With rVV10, we obtain for AlCu (Cmme, No. 67) a theoretical E_gap of 0.0 eV. As measured, AlCu (body-centered orthorhombic) has a band gap of 0 eV (metallic, no gap).